First-principles data

InGaZnO4 in a low-density amorphous state at 4.75 g/cm³, Zn atom (neighbours O at 1.88, 1.97 and 1.98 Å; H at 1.74 Å; nearest metal In at 2.99 Å; 1.74 Å from the defect) at an O vacancy holding one H (charge +1; as H on metal; the missing O was bonded to 1 In, 1 Ga and 1 Zn; nearest metals In at 2.0 Å, Zn at 2.0 Å, Ga at 3.4 Å, In at 3.6 Å and Zn at 4.1 Å)
functional: HSE06 ΔSCF on r2SCAN geometries
remark: not checked against measurements; a learned potential made the glass; without the cell's charged background, about 0.2 eV higher per unit of positive charge
ΔE_B(Zn 2p) with respect to the pristine-film Zn average: 0.24 eV